formula & system & functional & remark & result \\
\hline
polar orthorhombic (Pca21) Hf0.5Zr0.5O2 with Al on 6.25% of the cation sites and compensating vacancies on 1.56% of the O sites & (111) film at -2% biaxial strain, one quasi-random Hf15Zr15Al2O63 cell & r2SCAN+rVV10 & the polar phase is strongly distorted & effective number of nearest neighbors of O 3.2; mean bond length of oxygen atoms 2.101 angstrom \\
amorphous oxide of In and Ga in the atomic ratio 3:1 & O atom (bonded to 3 In; 2.96 Å from the defect) at an O vacancy (charge 0; the missing O was bonded to 4 In; nearest metals In at 1.9 Å, In at 2.1 Å, In at 2.3 Å, In at 3.0 Å and Ga at 3.2 Å) & r2SCAN meta-GGA & such values missed their lab check; a learned potential made the glass; it may ionize in a larger cell & ¹⁷O QCC (C_Q) 4.91 MHz; quadrupolar asymmetry parameter η$_{Q}$ 0.68 \\
Hf$_{0.5}$Zr$_{0.5}$O$_{2}$, polar orthorhombic phase (Pca21) & biaxially strained (+3%) (011) film, one Hf$_{16}$Zr$_{16}$O$_{64}$ special quasi-random supercell, monodomain state, direction 1 the long axis and direction 3 the polar axis, with P measured from fluorite & DFT-LDA & not checked against measurements & second-order elastic constant C11 278 GPa; second-order elastic constant C22 354 GPa; second-order elastic constant C33 354 GPa; second-order elastic constant C23 109 GPa; second-order elastic constant C13 73 GPa; second-order elastic constant C12 102 GPa \\
hydroxylated α-Al2O3(0001), with 15.3 bridging OH per nm² & band of the bend of OH bonded to two Al and Hf (the 3rd highest in wavenumber of 3 such; one mode per cell) at the reacting site after the step O-H* + O-HfCl3* → (O)2HfCl2* + HCl (earlier: HfCl4 binds at O-H and loses Cl as HCl), 1.4 nm² cell & r2SCAN+rVV10 & not checked against measurements; the product may have lower forms & surface-normal component of the infrared intensity per cell 4.3 km/mol \\
charge-compensated wurtzite Al$_{0.67}$Sc$_{0.33}$N with 2.08% of the cation sites and 2.08% of the N sites vacant & fully relaxed, one Al$_{31}$Sc$_{16}$N$_{47}$ SQS, uniform switching through the layered hexagonal (P6_3/mmc) structure & r2SCAN+rVV10 & this method missed its lab check; real films switch at far lower fields & intrinsic switching field from the maximum slope of the energy path, forward 10.2 MV/cm; E$_{c}$ (intrinsic, max. path slope, backward) 10.8 MV/cm \\
Lu-substituted wurtzite AlN (33.3% cation-site substitution) & (0001)-oriented film at +3% epitaxial strain, biaxial, one Al$_{32}$Lu$_{16}$N$_{48}$ special quasirandom structure, uniform switching through the hexagonal layered (h-BN-type) phase & r2SCAN meta-GGA & not checked against measurements & polarisation switching barrier 163.9 meV per formula unit; reaction energy of polarization switching, E$_{final}$ − E$_{initial}$, without dopant rearrangement 1.5 meV per formula unit; switched charge density along c divided by two (P$_{s}$) 90.8 μC/cm2 \\
fluorine incorporated in place of oxygen in a low-density amorphous InGaZnO$_{4}$ network (mass density 4.75 g/cm³) & Fermi level at the CB minimum, reservoirs ½F$_{2}$ and ½O$_{2}$ & DD-PBE0 & a learned potential made the glass; not checked against measurements; some of its traps are shallow in r2SCAN, and may ionise in a larger cell & standard deviation of the formation energy over sites, charge state -1 0.53 eV \\
tetragonal (P42/nmc) Hf$_{0.5}$Zr$_{0.5}$O$_{2}$ doped with Sn on 6.25% of the cation sites, plus uncompensated vacancies on 1.56% of the O sites & zero pressure, one Hf$_{15}$Zr$_{15}$Sn$_{2}$O$_{63}$ SQS & r2SCAN+rVV10 & - & effective number of nearest neighbors of Sn 4.8; mean bond length of tin atoms 2.115 angstrom; effective number of nearest neighbors of Hf 6.4; mean bond length of hafnium atoms 2.128 angstrom; effective number of nearest neighbors of Zr 6.5; mean bond length of zirconium atoms 2.145 angstrom \\